formula; space group; system; method; remark; result
hafnon (hafnium silicate); -; nickel on the hafnium site; DFT-HSE06; -; "dNN(Ni–O) at q = -2 2.08 angstrom; Ni displacement from the ideal lattice site, charge state -2 0.33 angstrom; dNN(Ni–O) at q = -3 2.16 angstrom; Ni displacement from the ideal lattice site, charge state -3 0.01 angstrom"
m-Hf0.5Zr0.5O2 (111) slab in vacuum (P21/c, 6 cation layers); -; Gd-doped on Hf sites, 2 Gd and 1 O vacancy per 49 Å² cell, Hf and Zr alternating by plane, bare, dopants in the second cation layer; LDA on r2SCAN+rVV10 geometries; the same calculation in r2SCAN+rVV10 missed its lab check; segregation energy E_seg relative to the centre of the film (negative if favourable) -0.594 eV per Gd
luzonite Ga3AlAs4; P-43m; Rh on Ga's site, an ordered alloy; DFT-HSE06; "less sure for a partly filled d or f shell; a charge may not be stable"; "(+2/+1) level relative to the valence band maximum 0.03 eV; (+2/+1) level's depth below the conduction band minimum 1.64 eV; (-1/-2) level relative to the valence band maximum 1.65 eV; (-1/-2) level's depth below the conduction band minimum 0.02 eV"
a-InGaZnO (In:Ga:Zn = 3:2:1); -; "Ga atom (bonded to 4 O; to 5 O without the defect; 2.15 Å from the defect) at an O vacancy (charge 0; the missing O was bonded to 1 In and 2 Ga; nearest metals Ga at 1.5 Å, In at 1.9 Å, Ga at 2.2 Å, Ga at 3.4 Å and Ga at 3.5 Å)"; DFT-r2SCAN; "not checked against measurements; a learned potential made the glass; with the core hole its sign may differ"; "initial-state chemical shift of the Ga 1s binding energy from its mean in the defect-free film 0.04 eV; Ga 1s binding energy shift without final-state effects, relative to the same atom in the absence of the defect 0.35 eV"